DFT results

1. Ag2 La1 O16 W4 Y1 (space group C2, monoclinic): DFT-PBEsol enthalpy of mixing ΔH_mix from the C2/m end members LaAgW₂O₈ and YAgW₂O₈ 5.589 meV atom⁻¹